{"compound": "Ag3Zn3Al2", "space_group": "C2/m", "system": "(010) surface, 6.9 Å film", "method": "r²SCAN", "mean density of states in a window of roughly ±0.2 eV centred on E_F [states/eV per atom]": 0.331}
{"compound": "CrTa3", "space_group": "P4/mmm", "method": "LDA", "mean density of states in a window of roughly ±0.2 eV centred on E_F [states/eV per atom]": 1.230, "average electron speed at the Fermi level [10⁵ m/s]": 4.227}
{"compound": "ThC", "system": "(001) film, about 8 Å thick, with Nb for the outermost Th", "method": "r²SCAN", "mean density of states in a window of roughly ±0.2 eV centred on E_F [states/eV per atom]": 0.506}
{"compound": "Sc5CO5", "space_group": "C2/m", "system": "(100) surface, 9.4 Å film", "method": "HSE06", "mean density of states in a window of roughly ±0.2 eV centred on E_F [states/eV per atom]": 0.417}
{"compound": "dinickel boride(001) slab", "space_group": "Pnma", "system": "thickness t = 6.2 Å", "method": "LDA", "mean density of states in a window of roughly ±0.2 eV centred on E_F [states/eV per atom]": 0.551}
{"compound": "LaRu(11-20) slab", "space_group": "P6_3/mmc", "system": "thickness t = 9.7 Å", "method": "PBEsol", "remark": "doubtful", "mean density of states in a window of roughly ±0.2 eV centred on E_F [states/eV per atom]": 0.671}
{"compound": "Co5Ni2(001) slab", "space_group": "C2/m", "system": "thickness t = 5.4 Å", "method": "r²SCAN+rVV10", "mean density of states in a window of roughly ±0.2 eV centred on E_F [states/eV per atom]": 0.792, "spin polarization near E_F [%]": -63.79, "largest single-site spin moment (m_max) [Bohr magnetons]": 2.169}
{"compound": "AlCaMg(10-10) slab", "space_group": "P-62m", "system": "thickness t = 20.3 Å", "method": "r²SCAN", "remark": "doubtful", "mean density of states in a window of roughly ±0.2 eV centred on E_F [states/eV per atom]": 0.581}
{"compound": "AgBiMg", "system": "slab cut parallel to the (110) plane, approx. thickness 12 Å, Au instead of the outermost Ag", "method": "HSE06", "mean density of states in a window of roughly ±0.2 eV centred on E_F [states/eV per atom]": 0.188}
{"compound": "AuIn2Pd8(001) slab", "space_group": "C2/m", "system": "thickness t = 12.1 Å", "method": "r²SCAN+SOC", "mean density of states in a window of roughly ±0.2 eV centred on E_F [states/eV per atom]": 0.588}
{"compound": "La2PdRh2(100) slab", "space_group": "P4/mbm", "system": "thickness t = 3.7 Å", "method": "HSE06", "mean density of states in a window of roughly ±0.2 eV centred on E_F [states/eV per atom]": 0.461}
{"compound": "Mo3Ru4W(11-20) slab", "space_group": "P-6m2", "system": "thickness t = 4.1 Å", "method": "r²SCAN", "mean density of states in a window of roughly ±0.2 eV centred on E_F [states/eV per atom]": 1.101}
{"compound": "S2Se2SnV", "space_group": "P2/m", "system": "two-dimensional structure, number of layers: 2", "method": "rev-vdW-DF2", "remark": "doubtful: the cells may differ in a second way, such as a distortion that only some of them made, so their differences needn't come from the stated change", "mean density of states in a window of roughly ±0.2 eV centred on E_F [states/eV per atom]": 0.525, "spin polarization near E_F [%]": 45.66, "largest single-site spin moment (m_max) [Bohr magnetons]": 0.813}
{"compound": "LaAuAs", "space_group": "P3m1", "system": "(11-20) surface, 4.4 Å film", "method": "PBEsol", "remark": "doubtful", "mean density of states in a window of roughly ±0.2 eV centred on E_F [states/eV per atom]": 0.670}
{"compound": "Rh2B", "space_group": "Pnnm", "method": "rev-vdW-DF2", "mean density of states in a window of roughly ±0.2 eV centred on E_F [states/eV per atom]": 0.861}
{"compound": "GeMgTa", "system": "slab cut parallel to the (001) plane, about 14 Å thick, orientation given in the ordered crystal's axes, with cadmium in place of the outermost magnesium", "method": "PBEsol+SOC", "mean density of states in a window of roughly ±0.2 eV centred on E_F [states/eV per atom]": 0.577}
{"compound": "Ag4Au4Pd(001) slab", "space_group": "I4/mmm", "system": "thickness t = 8.0 Å", "method": "PBEsol", "remark": "doubtful: the k-mesh, or the interpolation on it, may be too coarse", "mean density of states in a window of roughly ±0.2 eV centred on E_F [states/eV per atom]": 0.313}
{"compound": "Mo6Nb5Ti(001) slab", "space_group": "Immm", "system": "thickness t = 6.8 Å", "method": "r²SCAN", "mean density of states in a window of roughly ±0.2 eV centred on E_F [states/eV per atom]": 1.123}
{"compound": "OTi2Zn(001) slab", "space_group": "Cmcm", "system": "thickness t = 10.3 Å", "method": "PBEsol", "mean density of states in a window of roughly ±0.2 eV centred on E_F [states/eV per atom]": 0.651}
{"compound": "Al2FeMn(100) slab", "space_group": "I-4m2", "system": "thickness t = 7.2 Å", "method": "HSE06", "mean density of states in a window of roughly ±0.2 eV centred on E_F [states/eV per atom]": 0.262, "spin polarization near E_F [%]": 22.40, "largest single-site spin moment (m_max) [Bohr magnetons]": 4.016}
{"compound": "Au6RhZr2(010) slab", "space_group": "C2/m", "system": "thickness t = 5.8 Å", "method": "r²SCAN+SOC", "mean density of states in a window of roughly ±0.2 eV centred on E_F [states/eV per atom]": 0.516}
{"compound": "Co2Hf2Zn", "space_group": "Immm", "method": "HSE12", "mean density of states in a window of roughly ±0.2 eV centred on E_F [states/eV per atom]": 0.481}
{"compound": "NTiV(11-20) slab", "space_group": "P3m1", "system": "thickness t = 7.2 Å", "method": "optB88-vdW", "mean density of states in a window of roughly ±0.2 eV centred on E_F [states/eV per atom]": 0.678, "spin polarization near E_F [%]": 6.69, "largest single-site spin moment (m_max) [Bohr magnetons]": 0.932}
{"compound": "Pd4AgSn", "space_group": "C2/m", "system": "(100) surface, 16.8 Å film", "method": "r²SCAN+D3(BJ)", "mean density of states in a window of roughly ±0.2 eV centred on E_F [states/eV per atom]": 0.418}
{"compound": "iron(111) slab", "space_group": "Fm-3m", "system": "thickness t = 5.9 Å", "method": "HSE06", "remark": "doubtful: the run may have ended in a false, metastable or unconverged electronic or spin state", "mean density of states in a window of roughly ±0.2 eV centred on E_F [states/eV per atom]": 0.625, "spin polarization near E_F [%]": -55.97, "largest single-site spin moment (m_max) [Bohr magnetons]": 3.066}
{"compound": "AuNi3Zn2(110) slab", "space_group": "P4/mmm", "system": "thickness t = 4.0 Å", "method": "vdW-DF-cx", "mean density of states in a window of roughly ±0.2 eV centred on E_F [states/eV per atom]": 0.681}
{"compound": "IrRu3(0001) slab", "space_group": "P6_3/mmc", "system": "thickness t = 8.6 Å", "method": "r²SCAN", "mean density of states in a window of roughly ±0.2 eV centred on E_F [states/eV per atom]": 1.073}
{"compound": "Al3Cu4(11-20) slab", "space_group": "R3m", "system": "thickness t = 4.1 Å", "method": "PBEsol", "remark": "doubtful", "mean density of states in a window of roughly ±0.2 eV centred on E_F [states/eV per atom]": 0.378}
{"compound": "Heusler Cu2GaSc(110) slab", "system": "thickness t = 8.6 Å", "method": "PBEsol", "mean density of states in a window of roughly ±0.2 eV centred on E_F [states/eV per atom]": 0.546}
{"compound": "Mg2BiN", "space_group": "R-3m", "method": "r²SCAN+D4", "mean density of states in a window of roughly ±0.2 eV centred on E_F [states/eV per atom]": 0.104}
{"compound": "Hf3RuZn2(110) slab", "space_group": "P4/mmm", "system": "thickness t = 9.1 Å", "method": "HSE06", "mean density of states in a window of roughly ±0.2 eV centred on E_F [states/eV per atom]": 0.600}
{"compound": "Sn4S5", "space_group": "I4/m", "method": "PBEsol", "mean density of states in a window of roughly ±0.2 eV centred on E_F [states/eV per atom]": 0.409, "G_H [GPa]": 21.50, "Young's modulus (Voigt–Reuss–Hill average) [GPa]": 56.84, "second-order elastic constant C11 [GPa]": 93.61, "second-order elastic constant C12 [GPa]": 29.31, "second-order elastic constant C13 [GPa]": 29.58}